Calculated properties

We ran r2SCAN+rVV10 shifted to the HSE06 gap on orthorhombic Ba₂FeSe₃ (Pnma) and found that its n (E ∥ a, λ = 589 nm) is 2.42, its n_b(589 nm) is 2.46 and its refractive index at 589 nm for light polarized along c is 2.54. We ran r2SCAN+rVV10 shifted to the HSE06 gap on rhombohedral Ac₂SnAt₂ (R3̄m) and found that its real part of the refractive index at 589 nm with the electric field perpendicular to c is 2.77 and its refractive index at 589 nm for light polarized along c is 3.31. We ran r2SCAN+rVV10 shifted to the HSE06 gap on monoclinic K₃PaGe₂Se₆ (C2/m) and found that its n(589 nm, E ⊥ ab) is 2.51, its n_b(589 nm) is 3.07 and its n (E ∥ a, λ = 589 nm) is 3.07. We ran r2SCAN+rVV10 shifted to the HSE06 gap on tetragonal Tl₂CdSiS₄ (I4̄2m) and found that its real part of the refractive index at 589 nm with the electric field perpendicular to c is 2.84 and its refractive index at 589 nm for light polarized along c is 3.03. When BaAsSe3 (P21/c) is calculated with r2SCAN+rVV10 shifted to the HSE06 gap, the n_b(589 nm) is 2.86, the refractive index at 589 nm for light polarized at 16° to a is 2.88 and the n at 589 nm along the indicatrix axis 50° from the crystallographic c axis is 2.94. We ran r2SCAN+rVV10 shifted to the HSE06 gap on Tl4PuS4 (C2/m) and found that its n_b(589 nm) is 3.06, its n at 589 nm along the indicatrix axis 21° from the crystallographic c axis is 3.21 and its refractive index at 589 nm for light polarized at 11° to a is 3.24. We ran r2SCAN shifted to the HSE06 gap on monoclinic Sr₂Cu(BO₃)₂ (C2/m) and found that its refractive index at 589 nm for light polarized at 15° to a is 1.72, its n at 589 nm along the indicatrix axis 41° from the crystallographic c axis is 1.74 and its n_b(589 nm) is 1.94. When monoclinic MnAlW₂O₈ (Pc) is calculated with r2SCAN+U shifted to the HSE06 gap, the n_b(589 nm) is 2.46, the refractive index at 589 nm for light polarized at 51° to a is 2.53 and the n at 589 nm along the indicatrix axis 23° from the crystallographic c axis is 2.70. We ran r2SCAN+U shifted to the HSE06 gap on orthorhombic Fe₂OBr₂ (Fddd) and found that its n (E ∥ a, λ = 589 nm) is 2.20, its n_b(589 nm) is 2.21 and its refractive index at 589 nm for light polarized along c is 2.18. When monoclinic Nd₂MgSnO₆ (P2₁/c) is calculated with r2SCAN shifted to the HSE06 gap, the RI at 589 nm (close to the ab-plane normal) is 1.98, the n_b(589 nm) is 2.01 and the refractive index at 589 nm for light polarized at 6° to a is 2.02. When monoclinic Cs₃Sm₂TbSe₆ (C2/m) is calculated with r2SCAN+rVV10 shifted to the HSE06 gap, the n(589 nm, E ⊥ ab) is 2.36, the n (E ∥ a, λ = 589 nm) is 2.48 and the n_b(589 nm) is 2.48. When monoclinic NaAg₂GeF₈ (P2/m) is calculated with r2SCAN+rVV10 shifted to the HSE06 gap, the n_b(589 nm) is 0.56, the refractive index at 589 nm for light polarized at 6° to a is 1.48 and the RI at 589 nm (close to the ab-plane normal) is 1.52.